{"compound": "C26H16N8O2", "space_group": "P-1, #2", "method": "r2SCAN+rVV10", "energy separation ΔE to the next valence band [eV]": 0.04}
{"compound": "HfV6Ge6", "space_group": "P6/mmm", "method": "r2SCAN", "400–700 nm absorption cross section per volume of a sphere in water in the small-particle limit [μm²/μm³]": 12, "700–1350 nm absorption cross section per volume of a sphere in water in the small-particle limit [μm²/μm³]": 4.7}
{"compound": "SrY2Se3", "space_group": "P-3m1", "method": "r2SCAN+rVV10", "real permittivity ε′ at 633 nm": -3.6, "ε″(633 nm)": 2.8}
{"compound": "Ba3Pd2P2", "space_group": "Immm, #71", "method": "r2SCAN+rVV10", "mean imaginary part of the interband dielectric function from 800 to 2500 nm": 8.0}